First-principles data

With r²SCAN, we obtain for Y6AuSe2S3 [C2/m] a field gradient Vzz (Se) of 2.73 ×10²¹ V/m² and a field gradient's asymmetry (Se) of 0.03.

Calculations on CSe2V2 [P-3m1, no. 164] with r²SCAN+rVV10 yield a permittivity at 633 nm (ε1) of 12 and a permittivity at 633 nm (ε2) of 16.

Calculations on Al2Ca3Cu9 [Immm, no. 71] with r²SCAN yield an electrons per atom (filled shells, Cu 3d) of 9.8, a band centre from the Fermi level (filled shells, Cu 3d) of -3.20 eV, an electrons per atom (filled shells, Al 3p) of 3.0 and a band centre from the Fermi level (filled shells, Al 3p) of -3.01 eV.

With r²SCAN, we obtain for SrAl2S4 [I422] a distance to the next valence band of 0.20 eV.

Calculations on MgIr3Ga2 [P4/mmm] with r²SCAN yield a states at Fermi level with spin-orbit coupling of 0.17 per eV per atom.

With r²SCAN+U, we obtain for CuFeCrO4 [P4122] an energy above hull of 49 meV/atom and a density of 5.38 g/cm³.

With r²SCAN+rVV10, we obtain for CsRb3Ag2As2 [Pm] a mean Bader charge (Cs) of 0.67 e, a mean Bader charge (Rb) of 0.73 e, a mean Bader charge (Ag) of -0.24 e and a mean Bader charge (As) of -1.19 e.

Calculations on YAu4Al8Si [I4/mmm] with r²SCAN yield an absorption of a small sphere in water (400 to 700 nm) of 15 μm²/μm³ and an absorption of a small sphere in water (700 to 1350 nm) of 7.7 μm²/μm³.

Calculations on CrHfTe4 [P2/m] with r²SCAN+rVV10 yield a states at the Fermi level of 0.36 per eV per atom.

With r²SCAN+rVV10, we obtain for Sr3As4 [Fdd2] an electron mass (along c) of 0.44 m_e, an electron mass (along a) of 0.51 m_e and an electron mass (along b) of 0.52 m_e.

Calculations on Pt7Si2Sr3 [R-3m, no. 166] with r²SCAN yield a unscreened plasma energy of free electrons of 4.44 eV, a least unscreened plasma energy over polarisations of 3.37 eV, a lowest plasmon of 21.51 eV, a plasmonic quality −ε1/ε2 at 633 nm of 0.68, a sunlight absorbed by an opaque piece of 37 % and a daylight through a 10 nm film of 36 %.

Calculations on GaS5Y6 [C2/m, no. 12] with r²SCAN yield a permittivity at 633 nm (ε1) of -0.63 and a permittivity at 633 nm (ε2) of 8.1.